r²SCAN+rVV10 predicts that InNaRb2Br6 (Fm-3m) has a volume of 32.9 Å³ per atom.

r²SCAN+rVV10 gives LaAgOTe (P4/nmm) a volume of 22.0 Å³ per atom.